AlBAs₂ (space group #164)
functional: DFT-LDA
density of states within about 0.2 eV of the Fermi level: 0.333 states/eV per atom

AuInSSe (space group #160)
functional: GGA-PBEsol
density of states within about 0.2 eV of the Fermi level: 0.488 states/eV per atom
mean Fermi velocity: 5.289 10⁵ m/s